First-principles data

formula, symmetry, theory, calculated energy gap [eV]
Cs2SeS4, C2/m, HSE, 2.19